Calculated properties

According to DD-r²SCAN, the O<sub>i</sub>–Zr<sub>In</sub> pair in c-indium(III) oxide (in its lowest form at each charge) (remark: not checked against measurements) has a relaxation volume ΔV<sub>rel</sub> of the -1 charge state, Fermi energy at the valence band edge of 7.1 Å3, a relaxation volume for q = -1, E<sub>F</sub> at the CBM of 1.4 Å3, a biaxial strain coefficient of the defect formation energy ((001) plane, tensile positive), lowest value over all orientations, charge state -1, Fermi energy at the valence-band edge of -86 meV/%, a maximum dE_f/dε over defect orientations for biaxial tensile strain in the (001) plane, q = -1, E<sub>F</sub> at the VBM of -78 meV/%, a minimum ∂E<sub>form</sub>/∂ε over orientations, uniaxial tension along [110] with lateral relaxation, charge state -1, Fermi level at E<sub>v</sub> of -55 meV/% and a strain coefficient of the formation energy (tension positive) for uniaxial loading along [110] with free lateral relaxation, most positive over orientations, charge -1, Fermi level at E<sub>V</sub> of -1 meV/%.